First-principles data

At the r²SCAN+rVV10 level, MgF2(101) (P4_2/mnm) covered by MoS2(0001) (P6_3/mmc) shows a work of separation W_sep of 0.290 J/m², a shortest film–substrate distance of 2.98 Å and an interface dipole (ID) of -0.0647 eV.